First-principles data

| formula | case | method | remark | change in adsorption energy from the clean surface (positive if weaker) [eV] |
|---|---|---|---|---|
| adsorbed Zn(C$_2$H$_5$)$_2$ on Mo(110) (cyclopentadienyl precoverage 2.3 nm⁻²) | surface cell area 1.75 nm² | optB88-vdW//rev-vdW-DF2 | the same calculation in rev-vdW-DF2 missed its lab check on clean surfaces; an adsorbed state may be short-lived; it may split as it lands; the clean surface's cell may differ in width | 0.10 |